DFT results

Compound; System; Theory; Remark; Result
wurtzite-type Al0.83Sc0.17N with indium substituted on 8.33% of the cation sites; no applied stress, one SQS realization with cell contents Al36Sc8In4N48; DFT-LDA; -; piezoelectrically stiffened longitudinal sound velocity along the c axis 8.99 km s⁻¹
a-InGaZnO4 obtained at a quenching rate of 270 K ps⁻¹; "O atom (neighbours Ga at 1.89 Å (which has 4 O), Zn at 1.95 Å (3 O), Zn at 2.08 Å (4 O), In at 2.20 Å (6 O); 2.5 Å from the defect) at interstitial H (charge 0; as H on metal; nearest metals Zn at 1.7 Å, Zn at 1.9 Å, In at 2.7 Å, Ga at 2.9 Å and Ga at 3.1 Å)"; r²SCAN; "a learned potential made the glass; the structure isn't a minimum in HSE06; this form is never the stable one in HSE06"; "¹⁷O isotropic hyperfine coupling constant -10.5 MHz; smallest-magnitude ¹⁷O A-tensor principal component -0.3 MHz; intermediate-magnitude ¹⁷O A-tensor principal component -0.4 MHz; ¹⁷O hyperfine tensor eigenvalue of greatest magnitude -30.7 MHz"
L21 Ni2TaAl; -; RPBE; "not checked against measurements; the lattice has imaginary phonons at 295 K in one or more functionals"; squared Drude plasma energy 15.8 eV²
amorphous In-Zn oxide (In:Zn = 5:1); "Zn atom (neighbours O at 1.94, 1.98 and 2.05 Å; H at 1.73 Å; nearest metal Zn at 3.07 Å; 1.73 Å from the defect) at an O vacancy holding two H (charge +2; as one H on metal and a hydroxyl; the missing O was bonded to 4 In and 1 Zn; nearest metals Zn at 2.0 Å, In at 2.3 Å, In at 2.6 Å, In at 2.7 Å and In at 2.8 Å)"; LAK on r2SCAN geometries; "such values missed their lab check; a learned potential made the glass"; "zinc-67 quadrupolar coupling C_Q 22.4 MHz; η (EFG) 0.26"
α-cristobalite SiO2(101) slab with single (Q3) silanols at a coverage of 4.9 nm⁻²; "Al atom (in C3H8AlO2; bonded to 2 O, and to 2 O of the surface) of the adsorbed product of the step O-AlMe(OiPr)* + H2O → O-Al(OH)(OiPr)* + CH4 (earlier: AlMe2(OiPr) monomer binds at O-H and loses Me as CH4), adsorption density 0.61 nm⁻²"; r2SCAN ΔSCF on r2SCAN+rVV10 geometries; "not checked against measurements; the product may have lower forms"; "Al 2p3/2 BE shift from Al coordinated to O and 2 C in dimethylaluminum isopropoxide (DMAI) vapor 0.47 eV; initial-state part of the Al 2p3/2 shift (relative to Al bonded to O and 2 C in gaseous AlMe2(OiPr)) 0.82 eV; final-state (screening) part of the Al 2p3/2 shift (relative to Al bonded to O and 2 C in gaseous AlMe2(OiPr)) -0.35 eV"
reaction of adsorbed cyclo[C(CHCH2)CH(O)CHCHCHCH] with adsorbed O to adsorbed cyclo[C(CHCH)CH(O)CHCHCHCH] and OH on Ru(10-15); -; r2SCAN+rVV10//rev-vdW-DF2; the same calculation in rev-vdW-DF2 missed its lab check; E_act vs. separately adsorbed reactants 1.76 eV
gaseous MgI(NH2)⁻; doublet, anion of: amidoiodomagnesium; ωB97X-D3(BJ); -; "r(Mg-I) 2.704 Å; r(Mg-N) 1.944 Å; angle between the Mg–I and Mg–N bonds 114 °"
Al/Ni-terminated NiAl(110): Al(CH2CHCH2)(N(CH3)2)* -> Al(CH2CHCH2)* + N(CH3)2*; -; optB88-vdW//rev-vdW-DF2; this method puts whole depositions too far uphill; reaction energy with each species adsorbed separately 0.84 eV